First-principles data

hexagonal SrAg$_{5}$(11$\bar{2}$1)/trigonal SiO$_{2}$(10$\bar{1}$0) junction by r2SCAN+rVV10 → shortest distance across the interface 2.30 Å